DFT results

We ran a mean-field microkinetic model on optB88-vdW//rev-vdW-DF2 (worse than guessing on published processes) on thermal ALD of Rh on Rh(111) from Rh(EtCp)(chd), then (CH3)3CNH2 (doses: 10 Pa for 2 s then 100 Pa for 10 s, with 5 s purges, chd: 1,3-cyclohexadiene) (remark: this model missed its lab check; the model has no sink for the precursor's carbon, so any that stays limits growth; no growth of Rh, with solid C favoured; that may be false, as this functional puts deposition too far uphill) and found that its net growth per cycle of rhodium at a deposition temperature of 100 °C is 0.00 atoms/nm², its net growth per cycle of rhodium at a deposition temperature of 200 °C is 0.00 atoms/nm², its net growth per cycle of rhodium at a deposition temperature of 300 °C is 0.00 atoms/nm² and its net growth per cycle of rhodium at a deposition temperature of 400 °C is 0.00 atoms/nm².